Relaxed structures from a DFT study of these cases:
- a 2-atom Fe cluster on TiN(111), with a full layer of NH in the places of the next N
- a single Fe adatom on TiN(111), with a full layer of NH in the places of the next N
- a 3-atom Fe cluster on TiN(111), with a full layer of NH in the places of the next N
- a 4-atom Fe cluster on TiN(111), with a full layer of NH in the places of the next N
- a 5-atom Fe cluster on TiN(111), with a full layer of NH in the places of the next N
- a 6-atom Fe cluster on TiN(111), with a full layer of NH in the places of the next N

They can include metastable forms and reference structures, such as a clean host or a free molecule. Learned potentials proposed many of the starting structures, and made any amorphous part.

A slab (Fe5H12N48O12Ti48, net moment 16.4 μB), relaxed in RPBE with the first 48 atoms held:
125
Lattice="10.3475 0 0 -5.1737 8.9612 0 0 0 28.9" pbc="T T F"
O 1.725 0 2
O 6.898 0 2
O -0.862 1.494 2
O 4.311 1.494 2
O 1.725 2.987 2
O 6.898 2.987 2
O -0.862 4.481 2
O 4.311 4.481 2
O -3.449 5.974 2
O 1.725 5.974 2
O -0.862 7.468 2
O 4.311 7.468 2
Ti 3.449 0 2.95
Ti 8.623 0 2.95
Ti 0.862 1.494 2.95
Ti 6.036 1.494 2.95
Ti -1.725 2.987 2.95
Ti 3.449 2.987 2.95
Ti 0.862 4.481 2.95
Ti 6.036 4.481 2.95
Ti -1.725 5.974 2.95
Ti 3.449 5.974 2.95
Ti -4.312 7.468 2.95
Ti 0.862 7.468 2.95
N 0 0 4.17
N 5.174 0 4.17
N 2.587 1.494 4.17
N 7.761 1.494 4.17
N 0 2.987 4.17
N 5.174 2.987 4.17
N -2.587 4.481 4.17
N 2.587 4.481 4.17
N 0 5.974 4.17
N 5.174 5.974 4.17
N -2.587 7.468 4.17
N 2.587 7.468 4.17
Ti 1.725 0 5.389
Ti 6.898 0 5.389
Ti -0.862 1.494 5.389
Ti 4.311 1.494 5.389
Ti 1.725 2.987 5.389
Ti 6.898 2.987 5.389
Ti -0.862 4.481 5.389
Ti 4.311 4.481 5.389
Ti -3.449 5.974 5.389
Ti 1.725 5.974 5.389
Ti -0.862 7.468 5.389
Ti 4.311 7.468 5.389
N 8.62 0.005 6.636
N 0.87 1.499 6.646
N 6.031 1.492 6.646
N -1.72 2.99 6.646
N 0.868 4.483 6.65
N 6.039 4.476 6.647
N 3.446 5.977 6.642
N -4.312 7.472 6.642
N 0.854 7.464 6.646
N -1.729 8.957 6.65
N 3.45 2.984 6.65
N -1.722 5.972 6.65
Ti 10.335 0.014 7.874
Ti 2.589 1.498 7.914
Ti 7.756 1.502 7.881
Ti 0.009 2.992 7.889
Ti 5.18 2.985 7.898
Ti 2.601 4.476 7.907
Ti 7.76 4.474 7.898
Ti -0.006 5.975 7.914
Ti 5.177 5.968 7.874
Ti -2.59 7.453 7.907
Ti 2.581 7.485 7.874
Ti -0.009 8.956 7.889
N 1.724 0.013 9.105
N -0.851 1.5 9.113
N 4.303 1.499 9.132
N 6.893 2.996 9.142
N -0.862 4.491 9.132
N 4.323 4.461 9.128
N -3.438 5.955 9.128
N 1.714 5.981 9.105
N 4.314 7.464 9.1
N 1.714 8.955 9.113
N 1.746 2.995 9.155
N -0.88 7.453 9.155
Ti 8.619 0.008 10.346
Ti 6.053 1.441 10.29
Ti -1.687 2.947 10.29
Ti 6.023 4.504 10.335
Ti 3.431 5.988 10.282
Ti -4.315 7.49 10.281
Ti 3.444 0.003 10.357
Ti 0.858 1.46 10.391
Ti 3.488 2.977 10.444
Ti 0.862 4.487 10.357
Ti -1.736 5.935 10.445
Ti 0.894 7.455 10.391
N 7.751 1.51 11.486
N 2.607 7.478 11.471
N 5.154 8.949 11.471
N 5.192 0.01 11.601
N 2.582 1.407 11.62
N -0.017 2.976 11.602
N 2.606 4.573 11.57
N 0.078 5.935 11.62
N 5.132 6.045 11.552
N -2.677 7.497 11.571
N 5.187 3.047 11.751
N 7.701 4.499 11.751
H 5.899 2.425 12.182
H 7.885 3.572 12.183
H 4.768 6.685 12.27
Fe 1.837 3.003 12.37
H 2.849 5.164 12.379
Fe -0.932 7.379 12.369
H -3.312 7.587 12.379
H 10.308 0.009 12.493
H 5.459 0.425 12.504
H 2.818 0.876 12.472
H 7.85 1.339 12.491
H -0.511 2.952 12.504
H 0.419 5.466 12.472
H 2.6 7.505 12.492
Fe 5.852 4.792 12.887
Fe 4.071 3.214 13.442
Fe -2.236 5.553 13.439

A slab (Fe5H12N48O12Ti48, net moment 15.6 μB), relaxed in RPBE with the first 48 atoms held:
125
Lattice="10.3475 0 0 -5.1737 8.9612 0 0 0 28.9" pbc="T T F"
O 1.725 0 2
O 6.898 0 2
O -0.862 1.494 2
O 4.311 1.494 2
O 1.725 2.987 2
O 6.898 2.987 2
O -0.862 4.481 2
O 4.311 4.481 2
O -3.449 5.974 2
O 1.725 5.974 2
O -0.862 7.468 2
O 4.311 7.468 2
Ti 3.449 0 2.95
Ti 8.623 0 2.95
Ti 0.862 1.494 2.95
Ti 6.036 1.494 2.95
Ti -1.725 2.987 2.95
Ti 3.449 2.987 2.95
Ti 0.862 4.481 2.95
Ti 6.036 4.481 2.95
Ti -1.725 5.974 2.95
Ti 3.449 5.974 2.95
Ti -4.312 7.468 2.95
Ti 0.862 7.468 2.95
N 0 0 4.17
N 5.174 0 4.17
N 2.587 1.494 4.17
N 7.761 1.494 4.17
N 0 2.987 4.17
N 5.174 2.987 4.17
N -2.587 4.481 4.17
N 2.587 4.481 4.17
N 0 5.974 4.17
N 5.174 5.974 4.17
N -2.587 7.468 4.17
N 2.587 7.468 4.17
Ti 1.725 0 5.389
Ti 6.898 0 5.389
Ti -0.862 1.494 5.389
Ti 4.311 1.494 5.389
Ti 1.725 2.987 5.389
Ti 6.898 2.987 5.389
Ti -0.862 4.481 5.389
Ti 4.311 4.481 5.389
Ti -3.449 5.974 5.389
Ti 1.725 5.974 5.389
Ti -0.862 7.468 5.389
Ti 4.311 7.468 5.389
N 3.456 0.001 6.64
N 0.864 1.489 6.647
N 6.039 1.498 6.647
N 3.449 2.986 6.637
N 8.618 2.987 6.648
N 0.858 4.472 6.641
N 6.033 4.487 6.64
N -1.726 5.974 6.637
N 3.446 5.974 6.646
N -4.309 7.472 6.647
N 0.864 7.465 6.646
N 8.624 0.002 6.656
Ti 0.007 -0.001 7.914
Ti 5.19 0.005 7.888
Ti 2.606 1.489 7.888
Ti 7.757 1.499 7.914
Ti -0.011 2.968 7.897
Ti 5.168 3.009 7.887
Ti 2.573 4.466 7.881
Ti 7.747 4.494 7.888
Ti -0.006 5.955 7.881
Ti 5.17 5.991 7.888
Ti -2.565 7.473 7.887
Ti 2.582 7.46 7.898
N 4.315 1.494 9.118
N 1.72 2.981 9.116
N 6.89 2.997 9.126
N -0.865 4.473 9.116
N 4.309 4.486 9.112
N -3.451 5.978 9.118
N 1.718 5.964 9.117
N -0.857 7.469 9.112
N -3.437 8.959 9.126
N 6.916 0.006 9.158
N 9.475 1.476 9.158
N 4.307 7.486 9.158
Ti 0.887 1.524 10.349
Ti -1.711 3.024 10.349
Ti 3.442 2.988 10.347
Ti 3.48 5.926 10.326
Ti -1.72 5.968 10.347
Ti 0.805 7.471 10.326
Ti 3.429 0 10.36
Ti 5.978 1.502 10.352
Ti 0.871 4.497 10.359
Ti 6.046 4.463 10.36
Ti -4.275 7.422 10.352
Ti 3.441 8.947 10.36
N 2.609 1.495 11.482
N 5.156 3.011 11.485
N -2.597 4.501 11.482
N 2.577 4.478 11.477
N 0.003 5.964 11.477
N -2.558 7.464 11.485
N -0.02 2.952 11.601
N 5.137 6.024 11.605
N 2.542 7.39 11.563
N 0.061 8.954 11.605
N 7.638 1.648 11.679
N -4.981 8.932 11.678
H 2.097 6.62 12.09
H 7.18 2.377 12.242
H -4.12 8.899 12.24
H 5.399 5.502 12.448
H -0.521 8.92 12.449
Fe 9.379 1.311 12.496
H 2.617 1.587 12.5
H 5.049 2.977 12.501
H 0.255 3.429 12.467
H 2.665 4.455 12.496
H -2.521 4.553 12.5
H -0.061 6.029 12.496
H -2.533 7.355 12.501
Fe 4.178 7.643 12.783
Fe 1.944 8.933 12.783
Fe 8.825 0.347 14.614
Fe 2.527 7.366 14.571

A slab (Fe6H12N48O12Ti48, net moment 20.2 μB), relaxed in r2SCAN+rVV10 with the first 48 atoms held:
126
Lattice="10.3475 0 0 -5.1737 8.9612 0 0 0 28.9" pbc="T T F"
O 1.725 0 2
O 6.898 0 2
O -0.862 1.494 2
O 4.311 1.494 2
O 1.725 2.987 2
O 6.898 2.987 2
O -0.862 4.481 2
O 4.311 4.481 2
O -3.449 5.974 2
O 1.725 5.974 2
O -0.862 7.468 2
O 4.311 7.468 2
Ti 3.449 0 2.95
Ti 8.623 0 2.95
Ti 0.862 1.494 2.95
Ti 6.036 1.494 2.95
Ti -1.725 2.987 2.95
Ti 3.449 2.987 2.95
Ti 0.862 4.481 2.95
Ti 6.036 4.481 2.95
Ti -1.725 5.974 2.95
Ti 3.449 5.974 2.95
Ti -4.312 7.468 2.95
Ti 0.862 7.468 2.95
N 0 0 4.17
N 5.174 0 4.17
N 2.587 1.494 4.17
N 7.761 1.494 4.17
N 0 2.987 4.17
N 5.174 2.987 4.17
N -2.587 4.481 4.17
N 2.587 4.481 4.17
N 0 5.974 4.17
N 5.174 5.974 4.17
N -2.587 7.468 4.17
N 2.587 7.468 4.17
Ti 1.725 0 5.389
Ti 6.898 0 5.389
Ti -0.862 1.494 5.389
Ti 4.311 1.494 5.389
Ti 1.725 2.987 5.389
Ti 6.898 2.987 5.389
Ti -0.862 4.481 5.389
Ti 4.311 4.481 5.389
Ti -3.449 5.974 5.389
Ti 1.725 5.974 5.389
Ti -0.862 7.468 5.389
Ti 4.311 7.468 5.389
N 3.452 0.004 6.617
N 0.863 1.494 6.624
N 6.043 1.494 6.612
N -1.723 2.992 6.616
N 3.453 2.985 6.617
N 0.858 4.483 6.617
N 6.037 4.482 6.609
N -1.728 5.98 6.612
N 3.447 5.971 6.611
N 0.863 7.469 6.609
N 6.033 7.468 6.616
N 3.451 8.959 6.616
Ti 5.196 0.005 7.84
Ti 7.778 1.495 7.839
Ti 5.198 2.984 7.84
Ti -2.594 4.503 7.84
Ti 2.581 4.47 7.84
Ti -0.015 5.994 7.84
Ti 5.16 5.959 7.839
Ti 2.581 7.448 7.839
Ti -2.594 7.483 7.84
Ti 2.598 1.496 7.859
Ti -0.003 2.998 7.859
Ti 5.171 8.956 7.858
N 1.72 0.011 9.074
N 6.902 0.001 9.051
N -0.85 1.495 9.073
N 4.326 1.495 9.053
N 1.72 2.98 9.074
N 6.901 2.99 9.051
N -0.868 4.494 9.053
N 4.312 4.48 9.051
N -3.451 5.977 9.051
N 1.723 5.974 9.051
N -0.862 7.472 9.051
N 4.305 7.457 9.053
Ti 0.865 1.498 10.247
Ti 3.475 3.033 10.25
Ti 8.576 2.99 10.249
Ti -1.698 8.922 10.249
Ti 8.577 0.002 10.251
Ti 6.013 1.497 10.276
Ti 0.889 4.526 10.25
Ti 6.037 4.483 10.279
Ti -1.71 5.955 10.276
Ti 3.464 6 10.277
Ti -4.287 7.429 10.251
Ti 0.864 7.47 10.279
N 5.181 0.007 11.374
N 5.182 2.983 11.375
N -0.04 3.058 11.45
N -2.585 4.491 11.374
N -0.008 5.979 11.375
N 5.165 5.972 11.375
N 2.589 7.459 11.375
N 5.133 8.891 11.449
N 2.668 1.495 11.451
N 7.83 1.494 11.475
N 2.554 4.423 11.476
N -2.621 7.528 11.475
H 3.501 1.492 12.051
H -0.461 3.777 12.051
H 4.718 8.175 12.057
H 7.269 1.493 12.328
H 2.834 4.908 12.33
H -2.341 7.039 12.328
H 5.168 3.064 12.389
H 7.691 4.434 12.388
H 5.245 5.935 12.389
H 0.069 6.008 12.389
H 2.517 7.509 12.389
H -0.006 8.878 12.388
Fe 1.62 0.183 12.673
Fe -0.647 1.496 12.676
Fe 1.618 2.805 12.672
Fe 0.182 0.313 14.649
Fe 2.222 1.492 14.646
Fe 0.181 2.673 14.65

A slab (Fe6H12N48O12Ti48, net moment 20 μB), relaxed in r2SCAN+rVV10 with the first 48 atoms held:
126
Lattice="10.3475 0 0 -5.1737 8.9612 0 0 0 28.9" pbc="T T F"
O 1.725 0 2
O 6.898 0 2
O -0.862 1.494 2
O 4.311 1.494 2
O 1.725 2.987 2
O 6.898 2.987 2
O -0.862 4.481 2
O 4.311 4.481 2
O -3.449 5.974 2
O 1.725 5.974 2
O -0.862 7.468 2
O 4.311 7.468 2
Ti 3.449 0 2.95
Ti 8.623 0 2.95
Ti 0.862 1.494 2.95
Ti 6.036 1.494 2.95
Ti -1.725 2.987 2.95
Ti 3.449 2.987 2.95
Ti 0.862 4.481 2.95
Ti 6.036 4.481 2.95
Ti -1.725 5.974 2.95
Ti 3.449 5.974 2.95
Ti -4.312 7.468 2.95
Ti 0.862 7.468 2.95
N 0 0 4.17
N 5.174 0 4.17
N 2.587 1.494 4.17
N 7.761 1.494 4.17
N 0 2.987 4.17
N 5.174 2.987 4.17
N -2.587 4.481 4.17
N 2.587 4.481 4.17
N 0 5.974 4.17
N 5.174 5.974 4.17
N -2.587 7.468 4.17
N 2.587 7.468 4.17
Ti 1.725 0 5.389
Ti 6.898 0 5.389
Ti -0.862 1.494 5.389
Ti 4.311 1.494 5.389
Ti 1.725 2.987 5.389
Ti 6.898 2.987 5.389
Ti -0.862 4.481 5.389
Ti 4.311 4.481 5.389
Ti -3.449 5.974 5.389
Ti 1.725 5.974 5.389
Ti -0.862 7.468 5.389
Ti 4.311 7.468 5.389
N 3.449 0.001 6.603
N 0.859 1.489 6.606
N 6.034 1.497 6.605
N -1.726 2.987 6.603
N 3.444 2.986 6.611
N 0.863 4.477 6.613
N 6.038 4.484 6.611
N -1.719 5.975 6.606
N 3.45 5.972 6.621
N -4.309 7.465 6.613
N 0.865 7.469 6.613
N 3.447 8.959 6.613
Ti 5.169 0.016 7.825
Ti 2.575 1.48 7.824
Ti 7.749 1.505 7.825
Ti -0.008 2.969 7.829
Ti 5.169 2.995 7.821
Ti -2.569 4.484 7.824
Ti 0.011 5.971 7.833
Ti 5.183 5.977 7.85
Ti -2.569 7.465 7.829
Ti 5.17 8.949 7.833
Ti 2.578 4.473 7.85
Ti 2.587 7.465 7.853
N 6.896 0.004 9.043
N 4.309 1.496 9.042
N 9.483 1.491 9.044
N 1.717 2.981 9.048
N 6.897 2.99 9.042
N -0.858 4.478 9.046
N -3.441 5.977 9.048
N -0.86 7.467 9.044
N -3.45 8.956 9.046
N 4.303 4.493 9.064
N 1.74 5.971 9.079
N 4.305 7.452 9.079
Ti 8.64 0.042 10.241
Ti 3.48 2.951 10.24
Ti 6.05 4.436 10.24
Ti 0.815 7.473 10.241
Ti 0.878 1.519 10.256
Ti 6.045 1.475 10.279
Ti -1.72 2.99 10.27
Ti 0.824 4.473 10.258
Ti -1.756 5.972 10.257
Ti 3.457 5.958 10.295
Ti -4.288 7.496 10.259
Ti -1.731 8.957 10.27
N 5.17 0.006 11.36
N 2.584 1.495 11.362
N 7.756 1.499 11.36
N 0.002 2.979 11.366
N 5.171 2.991 11.371
N -2.587 4.484 11.362
N -2.581 7.461 11.366
N 2.53 7.566 11.445
N 2.571 4.418 11.462
N 0.035 5.973 11.462
N 5.236 5.956 11.462
N 5.157 8.929 11.462
H 2.35 3.657 12.118
H 6.004 5.769 12.119
H 2.124 8.269 12.069
H 0.262 0.471 12.308
H -0.538 5.984 12.309
H 2.653 1.441 12.376
H 7.814 1.545 12.374
H 5.27 2.823 12.372
H -0.032 3.023 12.382
H 7.774 4.398 12.376
H -2.601 7.514 12.382
H -0.07 8.942 12.374
Fe 1.798 5.95 12.613
Fe 4.295 7.392 12.613
Fe 3.987 5.042 12.949
Fe 2.743 7.197 14.452
Fe 2.604 4.93 14.827
Fe 4.775 6.183 14.827

A slab (Fe6H12N48O12Ti48, net moment 19.1 μB), relaxed in r2SCAN+rVV10 with the first 48 atoms held:
126
Lattice="10.3475 0 0 -5.1737 8.9612 0 0 0 28.9" pbc="T T F"
O 1.725 0 2
O 6.898 0 2
O -0.862 1.494 2
O 4.311 1.494 2
O 1.725 2.987 2
O 6.898 2.987 2
O -0.862 4.481 2
O 4.311 4.481 2
O -3.449 5.974 2
O 1.725 5.974 2
O -0.862 7.468 2
O 4.311 7.468 2
Ti 3.449 0 2.95
Ti 8.623 0 2.95
Ti 0.862 1.494 2.95
Ti 6.036 1.494 2.95
Ti -1.725 2.987 2.95
Ti 3.449 2.987 2.95
Ti 0.862 4.481 2.95
Ti 6.036 4.481 2.95
Ti -1.725 5.974 2.95
Ti 3.449 5.974 2.95
Ti -4.312 7.468 2.95
Ti 0.862 7.468 2.95
N 0 0 4.17
N 5.174 0 4.17
N 2.587 1.494 4.17
N 7.761 1.494 4.17
N 0 2.987 4.17
N 5.174 2.987 4.17
N -2.587 4.481 4.17
N 2.587 4.481 4.17
N 0 5.974 4.17
N 5.174 5.974 4.17
N -2.587 7.468 4.17
N 2.587 7.468 4.17
Ti 1.725 0 5.389
Ti 6.898 0 5.389
Ti -0.862 1.494 5.389
Ti 4.311 1.494 5.389
Ti 1.725 2.987 5.389
Ti 6.898 2.987 5.389
Ti -0.862 4.481 5.389
Ti 4.311 4.481 5.389
Ti -3.449 5.974 5.389
Ti 1.725 5.974 5.389
Ti -0.862 7.468 5.389
Ti 4.311 7.468 5.389
N 8.623 0.004 6.608
N 0.863 1.494 6.607
N 6.034 1.49 6.617
N -1.726 2.991 6.612
N 3.447 2.984 6.617
N 0.866 4.483 6.608
N 6.037 4.482 6.621
N -1.722 5.974 6.612
N 3.453 5.975 6.613
N -4.313 7.47 6.612
N 0.862 7.468 6.607
N -1.727 8.957 6.613
Ti 10.34 0.01 7.842
Ti 2.583 1.477 7.841
Ti 7.769 1.501 7.828
Ti 0.01 2.993 7.823
Ti 5.167 2.975 7.843
Ti -2.574 4.488 7.846
Ti 2.588 4.492 7.828
Ti 0.012 5.973 7.842
Ti 5.174 5.989 7.845
Ti -2.599 7.446 7.845
Ti 2.587 7.48 7.823
Ti -0.013 8.95 7.841
N 6.892 0.013 9.043
N -0.856 1.496 9.046
N 1.74 2.988 9.043
N -0.848 4.475 9.049
N 1.723 5.98 9.046
N -0.87 7.464 9.046
N 4.3 7.477 9.049
N -3.448 8.953 9.046
N 4.299 1.472 9.062
N 6.899 2.997 9.065
N 4.32 4.486 9.065
N 6.892 5.964 9.073
Ti 0.85 1.488 10.239
Ti -1.686 2.945 10.249
Ti 6.028 4.467 10.247
Ti -1.687 5.994 10.246
Ti 3.393 5.987 10.249
Ti -4.313 7.51 10.247
Ti 0.864 7.454 10.239
Ti 6.04 1.476 10.28
Ti 3.431 2.982 10.28
Ti 0.851 4.469 10.262
Ti -1.743 8.929 10.275
Ti 3.445 8.946 10.262
N 5.176 2.992 11.303
N 10.336 0.015 11.365
N 2.591 1.478 11.441
N 0.029 2.98 11.368
N 0.018 5.971 11.365
N 2.566 7.489 11.368
N -0.016 8.958 11.442
N 7.736 1.543 11.475
N -2.43 4.429 11.535
N 2.641 4.484 11.475
N 5.05 6.084 11.535
N -2.622 7.407 11.487
H -1.606 4.377 12.141
H 4.593 6.771 12.142
H 7.989 1.047 12.332
H 2.062 1.505 12.312
H 2.085 4.456 12.332
H 0.273 8.512 12.312
H 0.021 0.042 12.381
H 0.022 2.897 12.382
Fe 6.768 5.748 12.363
H 0.026 6.014 12.381
H 2.498 7.442 12.382
H -2.364 7.853 12.37
Fe 4.39 1.63 12.47
Fe 6.676 3.07 12.643
Fe 4.493 4.329 12.643
H 4.074 1.093 14.063
Fe 4.933 2.562 14.397
Fe 6.11 4.611 14.388

A slab (Fe6H12N48O12Ti48, net moment 19.5 μB), relaxed in RPBE with the first 48 atoms held:
126
Lattice="10.3475 0 0 -5.1737 8.9612 0 0 0 28.9" pbc="T T F"
O 1.725 0 2
O 6.898 0 2
O -0.862 1.494 2
O 4.311 1.494 2
O 1.725 2.987 2
O 6.898 2.987 2
O -0.862 4.481 2
O 4.311 4.481 2
O -3.449 5.974 2
O 1.725 5.974 2
O -0.862 7.468 2
O 4.311 7.468 2
Ti 3.449 0 2.95
Ti 8.623 0 2.95
Ti 0.862 1.494 2.95
Ti 6.036 1.494 2.95
Ti -1.725 2.987 2.95
Ti 3.449 2.987 2.95
Ti 0.862 4.481 2.95
Ti 6.036 4.481 2.95
Ti -1.725 5.974 2.95
Ti 3.449 5.974 2.95
Ti -4.312 7.468 2.95
Ti 0.862 7.468 2.95
N 0 0 4.17
N 5.174 0 4.17
N 2.587 1.494 4.17
N 7.761 1.494 4.17
N 0 2.987 4.17
N 5.174 2.987 4.17
N -2.587 4.481 4.17
N 2.587 4.481 4.17
N 0 5.974 4.17
N 5.174 5.974 4.17
N -2.587 7.468 4.17
N 2.587 7.468 4.17
Ti 1.725 0 5.389
Ti 6.898 0 5.389
Ti -0.862 1.494 5.389
Ti 4.311 1.494 5.389
Ti 1.725 2.987 5.389
Ti 6.898 2.987 5.389
Ti -0.862 4.481 5.389
Ti 4.311 4.481 5.389
Ti -3.449 5.974 5.389
Ti 1.725 5.974 5.389
Ti -0.862 7.468 5.389
Ti 4.311 7.468 5.389
N 3.449 0 6.636
N 0.858 1.488 6.64
N 6.034 1.498 6.637
N -1.725 2.988 6.636
N 3.445 2.988 6.644
N 0.865 4.479 6.645
N 6.037 4.485 6.644
N -1.718 5.976 6.64
N 0.867 7.468 6.646
N 6.036 7.465 6.645
N 3.447 8.957 6.646
N 3.45 5.972 6.652
Ti 5.17 0.015 7.879
Ti 2.574 1.481 7.879
Ti 7.75 1.504 7.879
Ti -0.007 2.972 7.886
Ti 5.168 2.997 7.877
Ti -2.57 4.485 7.879
Ti 2.579 4.476 7.909
Ti 0.014 5.972 7.891
Ti 5.181 5.978 7.909
Ti -2.57 7.466 7.886
Ti 2.59 7.463 7.913
Ti 5.169 8.948 7.891
N 4.309 1.498 9.112
N 9.484 1.49 9.115
N 1.718 2.985 9.122
N 6.896 2.991 9.112
N -0.855 4.48 9.119
N 4.302 4.497 9.144
N -3.444 5.979 9.122
N -0.858 7.467 9.115
N -3.453 8.954 9.119
N 1.725 8.96 9.114
N 1.744 5.971 9.16
N 4.304 7.449 9.16
Ti 8.646 0.042 10.337
Ti 0.88 1.523 10.345
Ti 3.482 2.952 10.333
Ti 6.05 4.435 10.332
Ti -1.759 5.973 10.345
Ti 0.815 7.468 10.337
Ti 6.049 1.47 10.364
Ti -1.719 2.991 10.354
Ti 0.827 4.481 10.363
Ti 3.458 5.958 10.408
Ti -4.294 7.498 10.363
Ti -1.731 8.958 10.354
N 5.167 0.008 11.473
N 2.585 1.493 11.477
N 7.757 1.503 11.473
N 0 2.978 11.482
N 5.179 2.978 11.477
N -2.585 4.482 11.477
N -2.579 7.463 11.482
N 2.579 4.416 11.622
N 5.234 5.948 11.622
N 0.026 5.975 11.593
N 2.527 7.571 11.586
N 5.16 8.939 11.593
H 2.35 3.625 12.243
H 6.033 5.751 12.244
H 2.116 8.283 12.207
H 0.271 0.5 12.431
H -0.568 5.99 12.432
H 2.655 1.427 12.494
H 7.812 1.552 12.492
H 5.266 2.828 12.487
H -0.044 3.018 12.502
H 7.784 4.388 12.494
H -2.592 7.521 12.502
H -0.076 8.946 12.492
Fe 1.775 5.966 12.772
Fe 4.293 7.42 12.772
Fe 3.971 5.07 13.15
Fe 2.73 7.22 14.656
Fe 2.585 4.947 15.045
Fe 4.771 6.209 15.045
